When TiRu3O6 (P21/c) is calculated with r2SCAN+U, the formation energy per atom is -1.7 eV/atom. In experiments on TaN (phase not stated), the formation enthalpy is -243.3 kJ/mol (298 K). We ran DFT-r2SCAN on tantalum mononitride (TaN) (P63/mmc, No. 194) and found that its formation energy per atom is -1.3 eV/atom. When Ga6S11 (P1, No. 1) (no spin) is calculated with r2SCAN+rVV10, the formation energy per atom is -0.7 eV/atom. We ran DFT-r2SCAN on zinc silicon nitride (ZnSiN2) (P41212, No. 92) and found that its formation energy per atom is -0.9 eV/atom. When O2SZn3 (P3, No. 143) is calculated with r2SCAN+rVV10, the formation energy per atom is -1.4 eV/atom. We ran DFT-r2SCAN on Co3Fe3N2 (P321, No. 150) and found that its formation energy per atom is 0.1 eV/atom. When GeW2O7 (P2/c) is calculated with r2SCAN+U+rVV10, the formation energy per atom is -2.0 eV/atom. We ran DFT-r2SCAN on C2Re3W (P-3m1, No. 164) and found that its formation energy per atom is -0.1 eV/atom. As measured, Na2Fe2O4 (phase not stated) has a formation enthalpy of -1330.5 kJ/mol (298 K). We ran DFT-r2SCAN on sodium ferrite (NaFeO2) (P31c, No. 159) and found that its formation energy per atom is -1.7 eV/atom. When W3Ru3Cd (Cm) is calculated with DFT-r2SCAN, the formation energy per atom is 0.0 eV/atom. We ran r2SCAN+rVV10 on ordered GeSe0.8S0.2 (C2/m, No. 12) and found that its formation energy per atom is -0.2 eV/atom. When WAsBr (Pnma) is calculated with DFT-PBEsol, the formation energy per atom is -0.1 eV/atom.